- MnFe2Ni in P4/mmm, tetragonal, -2% strain applied along the [001] axis: DFT-LDA (remark: doubtful) unit-cell parameter a 2.424 angstrom, length of lattice vector c 6.757 angstrom, density ρ 9.427 g/cm^3, mean distance to the closest neighbouring atom 2.390 angstrom, smallest first-neighbour distance of manganese 2.379 angstrom, longest Mn–X distance (X = first-shell neighbor) 2.424 angstrom